Task: estimate the r²SCAN+D4 result for Cd2Zn2S3Te (R3m) (remark: doubtful: the gap is so narrow that the bands may be crossed or inverted).
Answer: theoretical minimum direct band gap 0.084 eV

Task: estimate the PBEsol result for rhombohedral Li4CaP2 (R-3m, rhombohedral).
Answer: θD from elastic constants 596.7 K

Q: What does r2SCAN give for monoclinic HfTiGe2 (P2/m, monoclinic)?
A: The DOS near EF (about ±0.2 eV) is 0.395 states/eV per atom, the average Fermi velocity is 4.070 10⁵ m/s, the direction-averaged Drude plasma frequency is 4.115 eV and the ρ0λ averaged over transport directions is 17.48 10⁻¹⁶ Ω m².

Q: What does PBEsol give for cubic CoNi3In4 (Im-3m, cubic)?
A: The bulk modulus B0 is 137 GPa.

Q: What does PET-OMAD-S (machine-learned potential) give for In4GaP3Sb2 (R3m) (+0.8% biaxial strain in the (11-20) plane)?
A: The softest optical mode frequency at q = 0 (negative if unstable) is 25.54 1/cm.

Task: estimate the LDA result for hexagonal Kr (krypton) (P63/mmc, hexagonal) (at a pressure of 1 GPa).
Answer: softest optical mode frequency at q = 0 (negative if unstable) 39.18 1/cm

Q: What does r2SCAN give for tetragonal Ti4Pt4In2BiSb (I-4, tetragonal) (remark: doubtful)?
A: The mean electronic dielectric constant ε∞ is 20.13 and the long-wavelength index of refraction (isotropic average) is 4.487.

Task: estimate the PBEsol result for hexagonal RhZn2Al6 (P-62m, hexagonal).
Answer: bulk modulus B0 95 GPa

Task: estimate the PBEsol result for InAl3P3As (Amm2) (at 2 GPa).
Answer: theoretical minimum direct band gap 0.981 eV

Q: What does MACE-MPA-0 (machine-learned potential) give for tetragonal Mo7Rh (P4/mmm, tetragonal)?
A: The bulk modulus B0 is 267 GPa.

Task: estimate the LDA result for tetragonal InAsO4 (indium arsenate) (I41/a, tetragonal).
Answer: effective mass of electrons 0.21 mₑ

Task: estimate the WC result for orthorhombic Sr3MgO4 (Cmmm, orthorhombic).
Answer: theoretical band gap Eg 3.1 eV